DFT results

formula  space group  case  functional  remark  result  experiment
LiCaBi  Pnma  (100) surface, 15.4 Å film  HSE06  -  electron affinity 2.8 eV  -
cubic CaLaZnIn  F-43m  -  r²SCAN+SOC  doubtful: it includes the strain energy of another functional's geometry  energy of formation -0.5 eV/atom  -
GeBi2Se4  R-3m  neutral Ge-on-Bi antisite, under +0.8% of biaxial strain in the (0001) plane (on the ordered crystal's own axes), 28-atom cell  PBEsol  -  mean outward shift of the defect site's first shell of neighbours -0.224 Å; largest shift of a host atom 0.281 Å  -
trigonal RbMoTeO6  P312  (11-20) face, 8.0 Å film  LDA  doubtful: it includes the strain energy of another functional's geometry  surface energy 0.5 J/m2  -
monoclinic Zn4SSe3  Cm  (010) face, 5.9 Å film  r2SCAN  -  ionization energy 6.0 eV  -
triclinic Na3MgHP2O8  P-1  -  PBEsol  -  theoretical widest gap near the Fermi level 4.944 eV; theoretical gap between filled and empty levels 4.944 eV  -
orthorhombic FePt2Ni5  Cmmm  neutral platinum-on-iron antisite defect (Pt(Fe)), 32-atom cell  r2SCAN  -  density of states within about 0.4 eV of the Fermi level 0.942 states/eV per atom; spin polarisation near the Fermi level -65.44 %; net spin moment of the cell 28.79 μB; largest spin moment on one atom 3.308 μB  -
rhombohedral K4CdBr6  R-3c  neutral bromine monovacancy (V(Br)), 44-atom cell  DSH  -  theoretical widest gap near the Fermi level 3.165 eV; theoretical gap between filled and empty levels 2.597 eV; net spin moment of the cell 1 μB; largest spin moment on one atom 0.276 μB  -
monoclinic HfTiS4  P2_1  (100) face, 17.4 Å film  HSE06  -  theoretical smallest direct gap 1.286 eV  -
hexagonal Nb3Se4  P6_3/m  -  HSEsol  -  density of states within about 0.4 eV of the Fermi level 0.300 states/eV per atom  -
Ni3Pt3Al2  Fmmm  -  EAM (force field)  doubtful: it relaxed to a cell whose proportions differ from the given one's by over 8%  shear modulus (Hill average) 49.92 GPa; Young's modulus (Hill average) 136.6 GPa; energy of mixing from Ni3Al and Pt3Al in the Pm-3m structure -68.44 meV/atom; Poisson's ratio (Hill average) 0.368; longitudinal speed of sound in a polycrystal 4.358 km/s; transverse speed of sound in a polycrystal 1.989 km/s  -
orthorhombic Mn4AlGe  Pmc2_1  neutral germanium-on-manganese antisite defect (Ge(Mn)) (next to 3 Al, 2 Ge and 7 Mn), 24-atom cell  HISS  -  density of states within about 0.4 eV of the Fermi level 0.332 states/eV per atom; spin polarisation near the Fermi level -27.93 %; net spin moment of the cell 56.86 μB; largest spin moment on one atom 4.106 μB  -
triclinic Ga4Al3As7  P1  tin-for-aluminum substitution (Sn(Al)) (site 2 of 2), 1 in 6  r²SCAN+rVV10  doubtful: it includes the strain energy of another functional's geometry  substitution energy 2.1 eV  -
Heusler NbRu2Al  -  silver-for-niobium substitution (Ag(Nb)), 1 in 8  PET-MAD-S 1.6 (machine-learned potential)  -  substitution energy 2.8 eV  -
rhombohedral Ti5In2N3  R-3m  thallium-for-indium substitution (Tl(In)), 1 in 8  PET-OMat-S (machine-learned potential)  -  substitution energy 0.5 eV  -
Ca2Rh3Zn  R-3m  neutral Ca vacancy, 24-atom cell, from the pure elements  HSE06  doubtful: it includes the strain energy of another functional's geometry  defect formation energy 2.7 eV  -
WMoS3Se  Pmn21  sheet, 3 layers  LDA  doubtful  electron affinity 5.0 eV  -
cubic Hf3AuN  Pm-3m  -  optB86b-vdW  -  density of states within about 0.4 eV of the Fermi level 0.561 states/eV per atom  -
Rb4AlIn5  I4mm  -  TM  doubtful: it includes the strain energy of another functional's geometry  energy of formation -0.1 eV/atom  -
Nb2IrAl3  -  (10-10) surface slab, about 9 Å thick (on the ordered crystal's own axes)  PBEsol  -  lattice constant a 5.161 Å; lattice constant b 7.942 Å; mean distance to the nearest neighbour 2.594 Å; height between the outermost atoms 7.635 Å  -
tetragonal La2Au4Al3Si  P-4m2  palladium-for-gold substitution (Pd(Au)) (site 1 of 3), 1 in 16  HSE06  -  substitution energy -0.5 eV  -
rhombohedral Sr3V2O8  R-3m  arsenic-for-oxygen substitution (As(O)) (2-fold site), 1 in 16  EV93  -  net spin moment of the cell 1.002 μB; largest spin moment on one atom 0.358 μB  -
6H-ZnS  -  -  HSE06  -  lattice constant a 3.835 Å; lattice constant c 18.81 Å  a = 3.82, c = 18.72 Å (6H)
PtS  P42/m  Mg substituting for Pt (site 3 of 3), 1 in 16  PBEsol  -  substitution energy -1.5 eV  -